First-principles data

Calculations on Zn substituting for Ag in AgCuGa4 (space group P4/mmm) (1 in 4) with DFT (PBEsol) yield a density of states within about 0.4 eV of the Fermi energy of 0.301 states/eV per atom.
With DFT (r2SCAN), we obtain for monoclinic BaAg$_{12}$ (space group C2/m) (remark: doubtful) a density of states within about 0.4 eV of the Fermi energy of 0.264 states/eV per atom.
Calculations on a molybdenum substitutional on cobalt (Mo$_{\mathrm{Co}}$) in CaF2-type cobalt disilicide (1 in 8) with DFT (PBEsol) yield a density of states within about 0.4 eV of the Fermi energy of 0.279 states/eV per atom.
Calculations on neutral interstitial hydrogen (H$_{\mathrm{i}}$) in rhombohedral Hf$_4$NbCN$_4$ (space group R3m) (30-atom cell) with HSEsol yield a density of states within about 0.4 eV of the Fermi energy of 0.256 states/eV per atom.
With r²SCAN+rVV10, we obtain for monoclinic NbW$_4$S$_8$Se$_2$ (space group Cm) a density of states within about 0.4 eV of the Fermi energy of 0.241 states/eV per atom.
With hybrid DFT (HSE06), we obtain for tetragonal Ta$_3$Nb$_2$Au (space group P4/mmm) a density of states within about 0.4 eV of the Fermi energy of 0.785 states/eV per atom.
With DFT (PBEsol), we obtain for a selenium substitutional on tellurium (Se$_{\mathrm{Te}}$) in hexagonal Y$_4$As$_3$Te (space group P6$_3$/mmc) (1 in 6) a density of states within about 0.4 eV of the Fermi energy of 0.243 states/eV per atom.
With hybrid DFT (HSE06), we obtain for monoclinic Y$_4$CSeS$_2$ (space group P2/m) a density of states within about 0.4 eV of the Fermi energy of 0.238 states/eV per atom, a modulus of rigidity (Hill average) of 66.23 GPa, a Young's modulus E in the Hill approximation of 161.9 GPa and a Poisson's ratio ν$_H$ in the Hill approximation of 0.222.
With r²SCAN+SOC, we obtain for rhombohedral Sc$_5$Ti$_3$N$_8$ (space group R$\bar{3}$m) a density of states within about 0.4 eV of the Fermi energy of 0.263 states/eV per atom.
Calculations on a neutral vacant hafnium site (Va$_{\mathrm{Hf}}$) in tetragonal Hf$_4$SnGe (space group P4/mcc) (24-atom cell) with DFT (PBEsol) yield a density of states within about 0.4 eV of the Fermi energy of 0.700 states/eV per atom.
Calculations on a tungsten substitutional on molybdenum (W$_{\mathrm{Mo}}$) in cubic Mo$_4$GaS$_8$ (space group F$\bar{4}$3m) (25% W) with DFT (r2SCAN) (remark: doubtful: the cells may differ in a second way, such as a distortion that only some of them made, so their differences needn't come from the stated change) yield a density of states within about 0.4 eV of the Fermi energy of 0.274 states/eV per atom and an electron spin polarization in an energy window around E$_F$ of -17.86 %.
With mTASK, we obtain for neutral interstitial nitrogen (N$_{\mathrm{i}}$) in orthorhombic vanadium monoboride (space group Pnma) (32-atom cell) a density of states within about 0.4 eV of the Fermi energy of 0.298 states/eV per atom.
With HSE12s, we obtain for a neutral vacant germanium site (Va$_{\mathrm{Ge}}$) (next to 4 Si) in orthorhombic Si$_2$GeSn (space group Pmm2) (32-atom cell) a density of states within about 0.4 eV of the Fermi energy of 0.141 states/eV per atom.
Calculations on trigonal Zr$_2$O (space group P312) with r²SCAN+D3(BJ) yield a density of states within about 0.4 eV of the Fermi energy of 0.402 states/eV per atom.
Calculations on a chlorine substitutional on oxygen (Cl$_{\mathrm{O}}$) in rhombohedral Ca$_3$ZnO (space group R$\bar{3}$m) (1 in 7) with DFT-LDA yield a density of states within about 0.4 eV of the Fermi energy of 0.657 states/eV per atom.
With DFT-LDA, we obtain for Pt4ZnCd2Al (space group Fmm2) a density of states within about 0.4 eV of the Fermi energy of 0.249 states/eV per atom.
Calculations on a gold substitutional on copper (Au$_{\mathrm{Cu}}$) in L12 PdCu$_3$ (3.7% Au) with DFT (PBEsol) yield a density of states within about 0.4 eV of the Fermi energy of 0.379 states/eV per atom.
With DFT-LDA, we obtain for tetragonal V$_3$CrPt$_4$ (space group I4/mmm) a density of states within about 0.4 eV of the Fermi energy of 0.841 states/eV per atom, an electron spin polarization in an energy window around E$_F$ of 1.42 %, a highest spin magnetic moment among all atomic sites of 1.134 Bohr magnetons and a mixing energy relative to VPt and CrPt in the P4/mmm structure of -12.23 meV per atom.
With hybrid DFT (HSE06), we obtain for a lead substitutional on tantalum (Pb$_{\mathrm{Ta}}$) in trigonal TaNbW$_4$ (space group P$\bar{3}$m1) (1 in 6) a density of states within about 0.4 eV of the Fermi energy of 0.393 states/eV per atom.
With r²SCAN+SOC, we obtain for a neutral vacant tellurium site (Va$_{\mathrm{Te}}$) (7-fold site) in orthorhombic Sc$_7$Ge$_2$Te$_2$ (space group Imm2) (33-atom cell) a density of states within about 0.4 eV of the Fermi energy of 0.920 states/eV per atom.
With DFT (r2SCAN), we obtain for moncheite (platinum ditelluride) a density of states within about 0.4 eV of the Fermi energy of 0.364 states/eV per atom.
With r²SCAN+D3(BJ)-ATM, we obtain for a neutral vacant vanadium site (Va$_{\mathrm{V}}$) in tetragonal V$_2$Rh$_9$Al (space group P4/mmm) (48-atom cell) a density of states within about 0.4 eV of the Fermi energy of 0.840 states/eV per atom.
Calculations on tetragonal VPd$_5$As (space group P4/mmm) with r²SCAN+D3(BJ)-ATM yield a density of states within about 0.4 eV of the Fermi energy of 0.511 states/eV per atom, an electron spin polarization in an energy window around E$_F$ of 57.00 % and a highest spin magnetic moment among all atomic sites of 2.077 Bohr magnetons.
With TM, we obtain for a silicon substitutional on carbon (Si$_{\mathrm{C}}$) (site 3 of 3) in tetragonal Zr$_8$C$_4$O (space group P$\bar{4}$m2) (1 in 8) a density of states within about 0.4 eV of the Fermi energy of 0.555 states/eV per atom.
With r²SCAN+SOC, we obtain for Ba2CuGa3Al4 (space group C222) a density of states within about 0.4 eV of the Fermi energy of 0.337 states/eV per atom.
Calculations on a neutral fluorine self-interstitial (F$_{\mathrm{i}}$) in trigonal potassium hexafluoroiridate(IV) (space group P$\bar{3}$m1) (27-atom cell) with DFT (PBEsol) yield a density of states within about 0.4 eV of the Fermi energy of 0.380 states/eV per atom, an electron spin polarization in an energy window around E$_F$ of -56.98 %, a total spin magnetic moment of the cell of 2 Bohr magnetons and a highest spin magnetic moment among all atomic sites of 0.556 Bohr magnetons.
Calculations on trigonal CaYNi$_2$As$_2$ (space group P$\bar{3}$m1) with WC yield a density of states within about 0.4 eV of the Fermi energy of 0.565 states/eV per atom.
Calculations on orthorhombic Sr$_4$PdAu$_3$ (space group Pmm2) with DFT (r2SCAN) yield a density of states within about 0.4 eV of the Fermi energy of 0.496 states/eV per atom.
Calculations on neutral interstitial nitrogen (N$_{\mathrm{i}}$) in hexagonal LaFe$_3$Ge$_2$ (space group P6$_3$/mmc) (36-atom cell) with r²SCAN+rVV10 yield a density of states within about 0.4 eV of the Fermi energy of 0.617 states/eV per atom, an electron spin polarization in an energy window around E$_F$ of -27.15 % and a highest spin magnetic moment among all atomic sites of 2.850 Bohr magnetons.
With DFT (r2SCAN), we obtain for a neutral Li interstitial in PbFCl-type EuOCl (space group P4/nmm) (24-atom cell) a density of states within about 0.4 eV of the Fermi energy of 0.511 states/eV per atom, an electron spin polarization in an energy window around E$_F$ of 100 %, a total spin magnetic moment of the cell of 49 Bohr magnetons and a highest spin magnetic moment among all atomic sites of 5.975 Bohr magnetons.
With hybrid DFT (HSE06), we obtain for an aluminum substitutional on iron (Al$_{\mathrm{Fe}}$) (site 1 of 4) in trigonal Fe$_2$Co$_3$ (space group P3m1) (25% Al) a density of states within about 0.4 eV of the Fermi energy of 0.368 states/eV per atom, an electron spin polarization in an energy window around E$_F$ of -37.92 %, a total spin magnetic moment of the cell of 20.18 Bohr magnetons and a highest spin magnetic moment among all atomic sites of 3.258 Bohr magnetons.
With DFT (PBEsol), we obtain for hexagonal Gd$_2$Ni$_{12}$As$_7$ (space group P$\bar{6}$) a density of states within about 0.4 eV of the Fermi energy of 0.618 states/eV per atom, an electron spin polarization in an energy window around E$_F$ of -7.76 % and a highest spin magnetic moment among all atomic sites of 6.978 Bohr magnetons.